formula & symmetry & case & theory & density of electronic states g(E) within roughly 0.4 eV on either side of the Fermi level [states/eV per atom] & total spin magnetic moment of the cell [μ_B] & largest on-site spin moment [μ_B] \\
\hline
MnIn$_2$S$_2$Se$_2$ & Cm & Cu$_\text{Mn}$ center, 1 of 4 replaced & HSE & 0.019 & 4 & 4.406 \\